Simulation summary

* Mo3Si (Pm-3n): r²SCAN ⟨q$_{Bader}$⟩ (Si) -0.62 e